We ran PBE0-D3(BJ) on the gas-phase reaction AsCl2(OH) → AsCl2 + OH and found that its As-O bond distance to the departing ligand in the reactant complex is 1.752 Å, its total Wiberg-Mayer bond order to the leaving ligand is 0.89, its relaxed force constant of the bond that breaks is 390 N/m, its Σq_Bader over the atoms of the leaving ligand, reactant state is -0.57 e and its D$_{e}$ (frozen fragment geometries) is 357 kJ/mol.